First-principles data

formula & method & work of separation [J/m²] & shortest distance across [Å] & interface dipole [eV] \\
\hline
film of MgO(100) on InGaAs$_2$(001) [zincblende (100)] & r2SCAN+rVV10 & 0.673 & 2.02 & -1.85 \\
film of InP(100) on RuP$_2$(101) & r2SCAN+rVV10 & 2.18 & 2.11 & 0.706 \\